We ran DFT-PBE on a (110) slab of 3C-silicon carbide (6.2 Å layer with hydrogen surface passivation) and found that its film thickness t between the outermost non-hydrogen atom centers is 4.616 angstrom and its closest contact distance among atoms other than hydrogen is 1.874 angstrom. We ran RPBE on K2ReI6 [Fm-3m] and found that its maximum site-projected spin moment is 2.281 μ_B.